r²SCAN predicts that TiCo4Ge6 (space group I-42m) has a Ti 3d contribution to N(EF) in states per eV per Ti atom of 1.23, a Co 3d contribution to N(EF) in states per eV per Co atom of 0.67, a Ge 4s contribution to N(EF) in states per eV per Ge atom of 0.028 and a Ge 4p contribution to N(EF) in states per eV per Ge atom of 0.18.
r²SCAN predicts that Hf3Rh4 (space group R-3) has a bulk resistivity times mean free path along the axis where the product is largest of 22.5 ×10⁻¹⁶ Ω m².
r²SCAN gives MgNi6Sn (space group P-6m2) an average volume per atom of 12.2 Å³/atom.
r²SCAN gives Sr2IrAu3Ga4 (space group P-4m2) an optical absorption per unit volume of a small spherical particle in water between 400 and 700 nm of 24 μm²/μm³ and an optical absorption per unit volume of a small spherical particle in water between 700 and 1350 nm of 4.2 μm²/μm³.
r²SCAN gives LaNiP2 (space group I-4m2) a bulk resistivity times mean free path along the axis where the product is largest of 18.0 ×10⁻¹⁶ Ω m².
r²SCAN gives NaMg2CoH8 (space group P-3m1) an E(VB) − E(VB−1) of 1.07 eV.
r2SCAN+rVV10 gives Cl4Np (space group C2/m) a hole mass along the b-axis of 4.1 m0, an effective mass of holes at 14° to the a-axis of 6.5 m0 and an effective mass of holes at 14° to the ab-plane normal of 18 m0.
r²SCAN gives LaScZn17 (space group R3m) a colour parameter L* of 84, an a* of -1, a colour coordinate b* of -3 and a CIELAB chroma of 3.
r2SCAN shifted to the HSE06 gap predicts that PaPu2O8 (space group P1) has a n(589 nm) at 37° from the b axis of 2.23, a refractive index at 589 nm at 38° to the c axis of 2.27 and an index of refraction at 589 nm along a principal axis tilted 16° from a of 2.29.
r²SCAN gives Hf2Zn3In3 (space group Pmmm) a Hf 5d PDOS per atom integrated over occupied states of 3.7, a mean energy of the filled hafnium 5d states measured from the Fermi level of -2.15 eV, a Zn 3d PDOS per atom integrated over occupied states of 9.9, a mean energy of the filled zinc 3d states measured from the Fermi level of -7.54 eV, an In 5s PDOS per atom integrated over occupied states of 1.1 and a mean energy of the filled indium 5s states measured from the Fermi level of -6.43 eV.
r2SCAN+U predicts that BiGaCrO5 (space group C2/c) has a density of states at the Fermi level with spin-orbit coupling of 0.17 per eV per atom.
r²SCAN predicts that double perovskite GdO6Sr2Ta has a b-axis electron effective mass of 0.76 m0, a me* (3° from c*) of 0.83 m0 and an effective electron mass at 3° to the a direction of 0.89 m0.
r2SCAN shifted to the HSE06 gap gives BaO6RhTe (space group P312) a theoretical absorption threshold measured from the band-gap energy of 0.00 eV, a direct optical absorption onset E_onset at 10 μm⁻¹ of 2.37 eV, an absorption coefficient at 589 nm from direct transitions of 1.6 per μm and a photovoltaic efficiency limit of a 0.5 μm film from direct optical transitions of 18.2 %.
r²SCAN predicts that In15Sc4Y (space group P4/mmm) has a Re(ε) at 633 nm of -17 and an optical dielectric constant (imaginary part, 633 nm) of 29.
r2SCAN with spin–orbit coupling gives Na3O6TlY2 (space group C2/m) a SOC-induced valence-band spin splitting of 0.00 meV, a valence-band linear Rashba/Dresselhaus spin-splitting coefficient of 0.00 eV Å, a conduction-band spin splitting of 0.00 meV and a spin-splitting coefficient α for conduction electrons of 0.00 eV Å.
r²SCAN predicts that Ir4Zn (space group I4/m) has an Ir 5d contribution to N(EF) in states per eV per Ir atom of 0.56 and a Zn 3d contribution to N(EF) in states per eV per Zn atom of 0.018.
r2SCAN+U gives CrF6Zn2 (space group P21/c) a Curie temp. of 1.5 K, a molecular-field ordering temperature of 1.9 K, a paramagnetic Curie–Weiss temperature of 1.9 K, a total magnon bandwidth W_mag of 0.34 meV, a spin-wave stiffness of 1.2 meV Å² and an exchange stiffness constant of 0.02 pJ/m.
r2SCAN+rVV10 gives K2PaNp2Se6 (space group C2/m) a me* of 2.70 m0.
r2SCAN+rVV10 shifted to the HSE06 gap gives CaF10Te2 (space group C2/c) a direct optical absorption onset E_onset at 1 μm⁻¹ of 6.94 eV, a theoretical absorption threshold measured from the band-gap energy of 0.17 eV, a direct optical absorption onset E_onset at 10 μm⁻¹ of 7.03 eV, an absorption coefficient at 589 nm from direct transitions of 0.00 per μm and a photovoltaic efficiency limit of a 0.5 μm film from direct optical transitions of 0.0 %.
r²SCAN gives Al4Au3Ba2Ga (space group P-4m2) a colour parameter L* of 82, an a* of -3, a colour coordinate b* of 10 and a CIELAB chroma of 10.
r2SCAN+rVV10 shifted to the HSE06 gap gives AgGaSTe (space group I212121) an a-axis refractive index at 589 nm of 3.05, a nb(589 nm) of 3.17 and a nc(589 nm) of 3.10.
r²SCAN gives AuPtZn4 (space group C2/m) a density of states at the Fermi level with spin-orbit coupling of 0.30 per eV per atom.
r2SCAN shifted to the HSE06 gap gives AuInTi (space group F-43m) an absorption coefficient at 589 nm from direct transitions of 76 per μm and a photovoltaic efficiency limit of a 0.5 μm film from direct optical transitions of 16.2 %.
r²SCAN gives AuCa3 (space group P21/m) a Ca 3d contribution to N(EF) in states per eV per Ca atom of 0.67 and an Au 5d contribution to N(EF) in states per eV per Au atom of 0.032.